Crystal & Symmetry & System & Method & Remark & Result \\
\hline
Sc$_{3}$In$_{3}$AlN$_{7}$ & No. 8 & +3% biaxial strain in the (001) plane & mBJ & doubtful & average electron effective mass 0.27 m₀ \\
GaAlN2 & R-3m & - & DFT (LDA) & - & mean atomic volume 8.7 Å^3/atom \\
AlB$_{2}$N$_{2}$P & No. 187 & - & PET-OMat-S+D3(BJ) (machine-learned potential) & - & mean atomic volume 13.0 Å^3/atom \\
Ga$_{6}$P$_{2}$As$_{3}$Sb & No. 156 & - & PET-OMat-S (machine-learned potential) & - & ΔH$_{f}$ -0.01 eV atom⁻¹ \\